DFT results

Compound	Space group	Case	Theory	Result
Lu2AlGaO6	R3, rhombohedral	-	MACE-MPA-0 (machine-learned potential)	bulk modulus 150 GPa
PdNiGeSi	Pmm2, orthorhombic	-	PBE	energy of formation -0.32 eV/atom
Ga4Al2As3NP2	C2	-	PBE	energy of formation -0.39 eV/atom
Ti	P6/mmm	-	PW91	density of states within about 0.2 eV of the Fermi level 0.968 states/eV per atom; mean Fermi velocity 2.218 10⁵ m/s
WIrO4(001) slab	P21/c, monoclinic	thickness t = 7.8 Å	PBEsol	surface energy 1.41 J/m2
BaCaAl8	Cmmm	Cs substituting for Ba, 1 in 4	PBE	lattice constant a 6.307 Å; lattice constant b 11.38 Å; lattice constant c 6.307 Å; mean distance from the doped site to its 16 nearest neighbours 3.534 Å; change in volume per atom 0.606 %
ordered Ge0.5Si0.5O2(010) slab	P21/c, monoclinic	thickness t = 4.3 Å	PBEsol	surface energy 1.12 J/m2
CdO(001) slab	P42/mnm, tetragonal	thickness t = 3.6 Å	r2SCAN	mean distance to the nearest neighbour 2.053 Å; distance between the film's outermost nuclei 1.967 Å; shortest distance between two atoms 2.053 Å